Crystal & Symmetry & System & Theory & Remark & Result \\
\hline
NbRh2Hg & I4/mmm & - & SevenNet-l3i5 (machine-learned potential) & doubtful: it relaxed to a cell whose proportions differ from the given one's by over 8% & lowest ω$_{opt}$(Γ) (< 0 if imaginary) -67.61 cm⁻¹ \\
Mg$_{3}$BeO$_{4}$ & #8 & - & PET-OMAD-S (machine-learned potential) & - & cell volume per atom 10.6 Å3/atom \\
MgCdPd$_{3}$Si & #160 & - & r2SCAN & - & density of states within about 0.4 eV of the Fermi energy 0.259 states/eV per atom \\
InHfF5 & Imm2 & on the lattice of InTiF5 & r2SCAN & - & computed minimum vertical band gap 3.825 eV \\